Mo₂Si₄TaTi (Pmm2), neutral Mo-on-Ti antisite, 32 atoms/cell; optB88-vdW; D(E) averaged from about 0.4 eV below to about 0.4 eV above E_F: 0.531 states/eV per atom
Mo₄TaTi (Cmmm), neutral Ti vacancy, 36 atoms/cell; r2SCAN meta-GGA; D(E) averaged from about 0.4 eV below to about 0.4 eV above E_F: 0.716 states/eV per atom
ordered LaAl₂Sn₀.₅Si₁.₅ (Amm2); mBEEF; D(E) averaged from about 0.4 eV below to about 0.4 eV above E_F: 0.510 states/eV per atom; ΔE_mix vs. I4/mmm LaAl₂Si₂ and I4/mmm LaAl₂Sn₂: 19.53 meV per atom
AuInTe₄ (P-1); r2SCAN+SOC; D(E) averaged from about 0.4 eV below to about 0.4 eV above E_F: 0.384 states/eV per atom
Ag₃Mg₂Sc₃ (C2/m); GGA-PBEsol (remark: doubtful: it relaxed to a cell whose proportions differ from the given one's by over 8%); D(E) averaged from about 0.4 eV below to about 0.4 eV above E_F: 0.888 states/eV per atom
Co₇Ge₆Hf₄ (Im-3m), W atom occupying a Hf lattice site, 1 in every 8 substituted; r2SCAN meta-GGA (remark: doubtful: the cells may be in different spin or electronic states, so their differences needn't come from the stated change); D(E) averaged from about 0.4 eV below to about 0.4 eV above E_F: 0.419 states/eV per atom
AsCu₃Se₄ (I-42m), Cd atom occupying a Cu lattice site (site 1 of 2), Cd doping level: 6.67%; r2SCAN meta-GGA (remark: doubtful: the average over energy may be far from the value at the Fermi level itself, and can even change the other way); D(E) averaged from about 0.4 eV below to about 0.4 eV above E_F: 0.337 states/eV per atom
CaMo6S8 (R-3), Se substituting for S (next to 1 Ca and 3 Mo), 1 in 16; r2SCAN+SOC; D(E) averaged from about 0.4 eV below to about 0.4 eV above E_F: 0.501 states/eV per atom
Cu₂Pd₂Sn (C2/m); DFT-LDA; D(E) averaged from about 0.4 eV below to about 0.4 eV above E_F: 0.378 states/eV per atom
Sc2Te3 (C2/m); GGA-PBEsol; D(E) averaged from about 0.4 eV below to about 0.4 eV above E_F: 0.142 states/eV per atom
Mo₃Ni (Pm-3n), Co atom occupying a Ni lattice site, 1 in every 8 substituted; optPBE-vdW; D(E) averaged from about 0.4 eV below to about 0.4 eV above E_F: 1.124 states/eV per atom
antiperovskite InNSc₃ (Pm-3m), Sr atom occupying an In lattice site, 1 in every 8 substituted; sX-LDA; D(E) averaged from about 0.4 eV below to about 0.4 eV above E_F: 0.615 states/eV per atom
Pt₂PuSi₂ (P4/nmm), Ga atom occupying a Si lattice site (4-fold site), Ga doping level: 25%; r2SCAN+SOC (remark: not the ground state); D(E) averaged from about 0.4 eV below to about 0.4 eV above E_F: 0.911 states/eV per atom; net magnetic moment of the simulation cell (spin only): 10.08 Bohr magnetons; maximum spin magnetic moment on a single atom: 4.848 Bohr magnetons; maximum on-site orbital magnetic moment (absolute value): 1.574 Bohr magnetons
CaRh2GaSi (I4mm), Al substituting for Ga, 1 in 5; BEEF-vdW; D(E) averaged from about 0.4 eV below to about 0.4 eV above E_F: 0.416 states/eV per atom
Al₃As₅Ga₃N (Pm), neutral Al-on-As antisite (site 1 of 5), 24 atoms/cell; optB88-vdW; D(E) averaged from about 0.4 eV below to about 0.4 eV above E_F: 0.181 states/eV per atom
Bi₅La₃Mg (P6₃/mcm), Cd atom occupying a Bi lattice site (8-fold site), 1 in every 20 substituted; HSE06 hybrid DFT; D(E) averaged from about 0.4 eV below to about 0.4 eV above E_F: 0.459 states/eV per atom